compound; case; functional; remark; molecular adsorption energy (negative if bound) [eV]
amorphous Al₂O₃ surface with an OH density of 7.2 nm⁻²; "H2 adsorbed on a full inhibitor layer of pivalic acid (bound by tBuCOOH + OH* → C5H9O2* + H2O; 3.6 per nm²), slab cell with a surface area of 1.11 nm²"; rev-vdW-DF2//r2SCAN+rVV10; "r2SCAN+rVV10 missed its lab check on layers' densities and losses; one patch of a glass that a learned potential made; the slab has a lower form"; -0.05
amorphous Si3N4 with 4.3 NH2 and 4.3 NH per nm²; "(cyclopentadienyl)tris(dimethylamido)hafnium adsorbed on a full inhibitor layer of butanal (bound by butanal → C4H8O*; 0.9 per nm²), 1.16 nm² cell"; rev-vdW-DF2//r2SCAN+rVV10; "not checked against measurements; one patch of a glass that a learned potential made; the slab has a lower form"; -0.98
amorphous Ta₂O₅ surface with an OH density of 4.7 nm⁻²; tetrakis(ethylmethylamido)hafnium adsorbed, slab cell with a surface area of 1.27 nm²; rev-vdW-DF2//r2SCAN+rVV10; "not checked against measurements; crowded by its periodic images; one patch of a glass that a learned potential made; the slab has a lower form"; -1.77
Ru (0001), bare; "H2O adsorbed on a full inhibitor layer of acetylacetone (enol) (bound by Hacac → C5H7O2* + ½ H2; 2.5 per nm²), slab cell with a surface area of 1.57 nm²"; rev-vdW-DF2//r2SCAN+rVV10; r2SCAN+rVV10 missed its lab check on layers' densities and losses; -0.45
amorphous HfO₂ surface with an OH density of 6.7 nm⁻²; "MoO2Cl2 adsorbed on a full inhibitor layer of butylphosphonic acid (bound by BuPO3H2 + OH* → PC4H10O3* + H2O; 3.3 per nm²), slab cell with a surface area of 1.19 nm²"; rev-vdW-DF2//r2SCAN+rVV10; "not checked against measurements; includes a rearrangement of the surface; one patch of a glass that a learned potential made; the reference layer relaxed to a lower form"; -0.51
Mo (110), bare; "MoCl5 adsorbed on a full inhibitor layer of benzenethiol (bound by PhSH → C6H5* + S* + ½ H2; 2.0 per nm²), slab cell with a surface area of 1.54 nm²"; r2SCAN+rVV10; not checked against measurements; -2.83
bare W(110); benzaldehyde adsorbed, 1.13 nm² cell; r2SCAN+rVV10; -; -4.88
AlN(0001) with a mixed 3:1 NH₂:NH₃ termination, one group on every top Al atom; bis(tert-butylimido)bis(dimethylamido)molybdenum adsorbed, slab cell with a surface area of 1.00 nm²; rev-vdW-DF2//r2SCAN+rVV10; "not checked against measurements; crowded by its periodic images; the polar slab has an unscreened field"; -0.86
Cu (111), bare; "HfCl4 adsorbed on a full inhibitor layer of (dimethylamino)dimethyl(octyl)silane (bound by SiMe2(nOct)(NMe2) → SiC12H28N* + ½ H2; 1.3 per nm²), slab cell with a surface area of 1.48 nm²"; r2SCAN+rVV10; not checked against measurements; -0.43
TiN(111), with a full layer of O in the places of the next N, and H on one O in three; bis(cyclopentadienyl)cobalt adsorbed, 0.93 nm² cell; r2SCAN+rVV10; not checked against measurements; -0.94
bare C54-TiSi2(001); "HfCl4 adsorbed on a full inhibitor layer of trimethoxy(propyl)silane (bound by Si(nPr)(OMe)3 → SiC5H13O2* + CH3O*; 1.3 per nm²), less one molecule per cell,, 1.57 nm² cell"; optB88-vdW//r2SCAN+rVV10; "not checked against measurements; the slab has a lower form"; -3.74
amorphous SiO₂ surface with an OH density of 4.1 nm⁻²; "tricarbonyl(cycloheptatriene)molybdenum adsorbed on a full inhibitor layer of (dimethylamino)trimethylsilane (bound by SiMe3(NMe2) + H* → SiC3H9* + C2H7N; 2.8 per nm²), slab cell with a surface area of 1.45 nm²"; HSE06-D3(BJ)//r2SCAN+rVV10; "not checked against measurements; one patch of a glass that a learned potential made; the slab has a lower form"; -0.66
Si(100)-(2×1) with two Cl per dimer, one on each dimer atom; SiHCl3 adsorbed, slab cell with a surface area of 1.18 nm²; optB88-vdW//r2SCAN+rVV10; not checked against measurements; -0.38
OH-covered wurtzite CoO(0001) (5.7 bridging OH/nm²) as a model for the native oxide on Co; "HfCl4 adsorbed on a full inhibitor layer of acetic acid (bound by AcOH + OH* → C2H3O2* + H2O; 5.7 per nm²), slab cell with a surface area of 1.40 nm²"; r2SCAN+rVV10; "not checked against measurements; includes a rearrangement of the surface"; -0.53
amorphous TiO₂ surface with an OH density of 4.1 nm⁻²; MoOCl4 adsorbed, slab cell with a surface area of 1.46 nm²; optB88-vdW//r2SCAN+rVV10; "not checked against measurements; one patch of a glass that a learned potential made"; -1.18
hydroxylated ZrO₂(1̄11) in the monoclinic phase, with 4.5 bridging OH/nm²; "MoO2Cl2 adsorbed on a full inhibitor layer of acetylacetone (enol) (bound by Hacac + OH* → C5H7O2* + H2O; 3.0 per nm²), slab cell with a surface area of 1.33 nm²"; HSE06-D3(BJ)//r2SCAN+rVV10; not checked against measurements; -0.83
native oxide of tungsten, modeled as amorphous WO₃ with 4.1 OH per nm²; "bis(ethylcyclopentadienyl)ruthenium adsorbed on a full inhibitor layer of (dimethylamino)trimethylsilane (bound by SiMe3(NMe2) + H* → SiC3H9* + C2H7N; 2.7 per nm²), less one molecule per cell,, slab cell with a surface area of 1.46 nm²"; optB88-vdW//r2SCAN+rVV10; "not checked against measurements; one patch of a glass that a learned potential made"; -1.18